DFT results

reaction 2 Al(CH3)3(g) + 5 MoO2Cl2(g) → Mo(s) + 4 MoOCl2(g) + 2 AlCl(g) + 6 CO(g) + 9 H2(g); ωB97M-V with measured sublimation enthalpies (remark: this method missed its lab check); heat of reaction at 298 K (ΔH) 12.35 eV
reaction Ru(cymene)(tmm)(g) + 4 CH3CH2OH(g) → Ru(s) + 4 CH3CHO(g) + 7 C2H4(g), cymene: p-cymene, tmm: trimethylenemethane; ωB97M-V with measured sublimation enthalpies (remark: this method missed its lab check); heat of reaction at 298 K (ΔH) 4.58 eV